Simulation summary

copper dialuminide (CuAl2) [I4/mcm], P randomly substituted for Al, concentration 4% on the aluminum sublattice, 2.9 per 100 sites overall / LDA on PBEsol geometries / N(E_F) 0.33 states/(eV atom)